We ran HSE06 on r2SCAN geometries on a Ga atom (bonded to 4 O; 3.88 Å from the defect) at interstitial H (charge -1; as H on metal; nearest metals Ga at 1.6 Å, Ga at 2.9 Å, In at 3.4 Å, In at 3.4 Å and Ga at 3.5 Å) in amorphous ternary oxide containing indium and gallium in a mole ratio of 1 to 5 (remark: such values missed their lab check; a learned potential made the glass; usually not the lowest form at this charge) and found that its quadrupole coupling C_Q of ⁷¹Ga is -16.7 MHz.
When the aqueous cleavage of the Ge-N bond of GeF3-NH2 (a cluster model of the oxidised surface of a nitride of Ge) by OH⁻ (3 further explicit waters, etchant at 1 mol/L, associative path) is calculated with PBE0-D3(BJ)/SMD//B3LYP-D4 (remark: this method missed its lab check), the Gibbs energy of the reactant complex relative to the separated reactants (25 °C) is 28.9 kJ/mol, the Gibbs energy of the first transition state relative to the separated reactants (Ge-O forms and H transfer, 25 °C) is 35.2 kJ/mol, the Gibbs energy of the first intermediate relative to the separated reactants (adduct, 25 °C) is -89.4 kJ/mol, the Gibbs energy of the second intermediate relative to the separated reactants (adduct, 25 °C) is -57.7 kJ/mol, the Gibbs energy of the third transition state relative to the separated reactants (2 H transfers, 25 °C) is -59.7 kJ/mol and the Gibbs energy of the third intermediate relative to the separated reactants (adduct, 25 °C) is -124.2 kJ/mol.
When the reaction MoF5(g) + H2(g) + NH3(g) → MoN(s) + 5 HF(g) is calculated with rev-vdW-DF2 (remark: this method missed its lab check, putting depositions too far uphill), the electronic reaction energy is 0.32 eV, the reaction free energy with each gas at 1 bar (200 °C) is -0.73 eV, the reaction free energy with each gas at 1 bar (300 °C) is -0.96 eV and the reaction free energy with each gas at 1 bar (400 °C) is -1.18 eV.
We ran optB88-vdW on rev-vdW-DF2 geometries on an ordered monolayer of the phosphonic acid C10H6F17O3P (R-PO(OH)2 → RPO3H* + ½ H2, R = 1H,1H,2H,2H-perfluorodecyl) on clean Pt(111) (2.5 molecules per square nanometre, with 1 in the computational cell) (remark: not checked against measurements; noisy by about 0.05 eV) and found that its work function of the uncoated surface is 5.99 eV.
When the exchange reaction RuOF4(g) + TiCl4(g) → RuOClF3(g) + TiCl3F(g) is calculated with ωB97X-D3(BJ), the Ru-Cl distance (new bond in the first product) is 2.20 Å, the Ru-Cl Mayer bond order (new bond in the first product) is 1.06, the Hirshfeld charge on the Ru in the first product is 0.91 e, the Ti-F distance (new bond in the second product) is 1.73 Å, the Ti-F Mayer bond order (new bond in the second product) is 1.03 and the Hirshfeld charge on the Ti in the second product is 0.52 e.
When lanthanum replacing iridium (La_{Ir}) in IrAl (space group #221) is calculated with optB86b-vdW on r2SCAN geometries (remark: not checked against measurements; may not be converged with the cell's size), the solution energy (against bulk La and bulk Ir) is 5.76 eV.
We ran LAK on r2SCAN geometries on a Ga atom (with a share of the trapped electrons; neighbours O at 1.87, 1.90 and 2.02 Å; nearest metal Zn at 2.52 Å; 3.63 Å from the defect) at interstitial H (charge -1; as a hydroxyl; nearest metals Ga at 2.4 Å, In at 2.8 Å, Zn at 2.9 Å, Zn at 3.0 Å and Ga at 3.6 Å) in amorphous multicomponent oxide with In, Ga and Zn cations in a mole ratio of 3:2:1 (remark: such values missed their lab check; a learned potential made the glass; it may ionize in a larger cell; metals trap two of the electrons, and in HSE06 such forms are almost never as stable as charge +1; includes a lasting rearrangement of the glass) and found that its quadrupole coupling C_Q of ⁷¹Ga is 24.8 MHz and its field-gradient asymmetry η is 0.84.
When AlI3* on Al/Co-terminated CoAl(110) with Co* preadsorbed at 17.6 nm⁻² (0.91 nm² surface supercell) is calculated with rev-vdW-DF2 (remark: a pose with a barely broken bond is lower; close to its periodic image, so may depend on the cell's size; an adsorbate has partly split; an adsorbed state may be short-lived; it may split as it lands; a ligand has nearly left the adsorbed molecule), the shortest bond from adsorbate Al to surface Co is 2.38 Å, the shortest bond from adsorbate I to surface Co is 2.52 Å and the longest Al-I bond length within the adsorbate is 3.21 Å.
We ran r²SCAN on Fe solute in zirconium(IV) carbide (ZrC) (space group #225) (rich limits from the elemental reference phases or the onset of spontaneous vacancy formation, neglecting secondary compound phases) (remark: not checked against measurements) and found that its equilibrium activation energy of diffusion as an interstitial, from its most stable site (Zr-rich) is 2.40 eV and its equilibrium activation energy of diffusion as an interstitial, from its most stable site (C-rich) is 3.51 eV.
When the ligand transfer F* + NbCl5 → Cl* + NbFCl4, which hands Cl to a top Al atom (originally bonded to 6 F) on six-coordinate site of α-AlF3(01-12) (surface unit cell of 1.92 nm²) is calculated with RPBE//r2SCAN+rVV10 (remark: not checked against measurements), the energy of the most strongly bound state found (relative to the separated reactants) is -0.31 eV and the reaction energy (from the most strongly bound state found to the separated products) is 0.47 eV.
We ran r2SCAN+rVV10 on a perovskite cell of 8 BaTiO3 units with co-substitution of 4 Ba by La and 4 Ti by Al (one quasirandom cell, free-standing (stress-free), SG Cc (No. 9)) (remark: not checked against measurements) and found that its mean bond length of Al is 1.940 Å, its shortest bond of Al is 1.915 Å, its effective coordination number of Al is 6, its largest displacement of Al from its ideal site is 0.02 Å and its largest displacement of O from its ideal site is 0.12 Å.
We ran PBEsol ΔSCF on r2SCAN geometries on platinum replacing hafnium (Pt_{Hf}) in hafnium zirconate (HfZrO4) (space group #7) (polar orthorhombic phase, Hf and Zr in alternate (001) planes, charge -4, atom: Hf with 7 O at 2.10 to 2.38 Å and 1 Pt at 2.61 Å, 2.6 Å from the defect) (remark: such values missed their lab check, which had only other elements; the frozen core may make Hf's shifts 10 to 20% too large) and found that its core-level Hf 4f binding-energy shift (relative to the perfect crystal) is -0.82 eV.
When Nb on Mg's site in MgO (space group Fm-3m) (charge +2, spin 1/2, about D4h symmetry, nucleus: Nb with 6 O at 2.00 to 2.09 Å, part of the defect and with the most spin) is calculated with r2SCAN on HSE06 geometries (remark: transition-metal guests' couplings missed their lab check; the orbital term is left out, and may be large; in a test radical the isotropic part was over 25% off the all-electron value), the axial ⁹³Nb hyperfine coupling b (A∥ = a + 2b) is -97.7 MHz.
When CH3OH* + I* → CH3O* + HI* over Mo(321) at an I precoverage of 5.4 per nm² (1.11 nm² surface supercell) is calculated with RPBE//rev-vdW-DF2 (remark: it binds differently on the clean surface), the energy of the transition state less that on the clean surface, both relative to the gas is 1.99 eV.
We ran r2SCAN on HSE06 geometries on Ca on Ga's site next to Sc on Ga's site in wurtzite GaN (space group P63mc) (charge +1, spin 1, about Cs symmetry, nucleus: Ga with 4 N at 1.91 to 1.99 Å, 1.99 Å from the atom with the most spin, mean of 2 alike) (remark: the isotropic part lacks core polarization; in a test radical the isotropic part was over 25% off the all-electron value) and found that its isotropic ⁶⁹Ga hyperfine coupling a is -42.6 MHz and its axial ⁶⁹Ga hyperfine coupling b (A∥ = a + 2b) is 0.76 MHz.
When an N atom (bonded to 1 H at 1.01 Å and 3 Ga at 1.95 to 1.96 Å; bonded to the added H; 4.0 Å into the Al0.25Ga0.75N from the interface at the metal face (0001) of Al0.25Ga0.75N) at interstitial H (charge +1; 3.9 Å into the Al0.25Ga0.75N from the interface at the metal face (0001) of Al0.25Ga0.75N) in a stack of Al0.25Ga0.75N capped with Si3N4 on its polar surfaces is calculated with r2SCAN ΔSCF on HSE06 geometries (remark: atoms' shifts narrowly missed their lab check; one small model of the interface), the core-level N 1s binding-energy shift (relative to the mean line inside the Al0.25Ga0.75N without the defect) is 1.34 eV.
We ran r²SCAN on the fluorine-on-oxygen substitutional defect in amorphous indium-gallium-zinc oxide (In:Ga:Zn molar ratio of 5:1:6) (O site, defect-free cell: d(O–In) = 2.03, 2.09 Å, d(O–Zn) = 2.05, 2.44 Å) (remark: a learned potential made the glass; not checked against measurements; one site in one model) and found that its Fermi level, counted upwards from the conduction band minimum, at which the ion takes two electrons and parts into a neutral O vacancy and a distant ion (charge +1) is 0.59 eV.
When an ordered monolayer of the amine C18H39N (R-NH2 → RNH2*, R = octadecyl) on clean Cu(110) (5.58 molecules per square nanometre, with 1 in the computational cell) is calculated with optB88-vdW on rev-vdW-DF2 geometries (remark: this kind of calculation missed its lab check; such changes were mostly too negative; noisy by about 0.05 eV; a thicker slab binds a little more weakly), the change in work function on coating is -2.74 eV.
We ran rev-vdW-DF2 on r2SCAN+rVV10 geometries on one triplet O2 molecule in amorphous GeO2 (at one cell's bottleneck, in a ring of 11 Ge and 11 O atoms, centred 1.84 Å from the nearest atom of the undisturbed glass, closest contact O to O 2.43 Å) (remark: not checked against measurements; a learned potential made the glass; the search can miss sites where the gas takes an electron or reacts; the barrier is only a lower bound for its path) and found that its barrier to permeation (highest point of the easiest path through the glass, relative to the free gas) is 1.25 eV and its barrier to diffusion (highest point of the easiest path through the glass, relative to the lowest site) is 1.46 eV.
We ran HSE06 ΔSCF on r2SCAN+rVV10 geometries on a C atom (in C5H5Mg; bonded to H, 2 C and Mg; one of 5 alike) of the adsorbed product of the step O-H* + MgCp2 → O-Mg(C5H5)* + CpH on hydroxylated wurtzite ZnO(10-10) with 3.0 terminal OH, 3.0 bridging OH and 3.0 H2O per nm² (coverage 0.75 × 10¹⁴ cm⁻²) (remark: not checked against measurements; the product may have lower forms) and found that its core-level C 1s binding-energy shift (relative to C bonded to H, 2 C and Mg in gaseous MgCp2) is -1.65 eV.
We ran rev-vdW-DF2 on an ordered monolayer of the carboxylic acid C12H25NO2 (R-COOH → RCOO* + ½ H2, R = 11-aminoundecyl) on bare Ru(0001) (4.54 molecules per nm², 2 per cell) and found that its number of gauche bonds in the tails is 0 per cell, its mean number of bonds to the surface is 2 per molecule and its mean bond length from the molecule's O to the surface's Ru is 2.10 Å.
We ran r²SCAN on helium in an interstitial position (He_{i}) in zirconium disilicide (ZrSi2) (space group #63) (most stable position, He coordination: 5 Si) and found that its Bader charge of He is -0.17 e and its Bader volume of He is 4.2 Å³.
When Hf(NH3)Br2 adsorbed on HfN(100) exposing both Hf and N atoms is calculated with optB88-vdW//rev-vdW-DF2 (remark: the same calculation in rev-vdW-DF2 missed its lab check), the formation energy (against Hf(s), HBr(g), NH3(g) and H2(g)) is -5.59 eV.
When carbon in an interstitial position (C_{i}) in luzonite Ga3AlAs4 (ordered alloy) is calculated with r2SCAN with HSE06 band edges (remark: a lower state may be missing; such peaks were too low in GaN), the emission peak if radiative (hole capture at charge -1) is 0.69 eV.